formula, symmetry, theory, remark, energy of mixing from InAuAs2 and InAgAs2 in the C2/m structure [meV/atom]
triclinic In2AgAuAs4 (indium silver gold arsenide), "P-1, no. 2", PET-MAD-S 1.6 (machine-learned potential), doubtful: it relaxed to a cell whose proportions differ from the given one's by over 8%, -4.265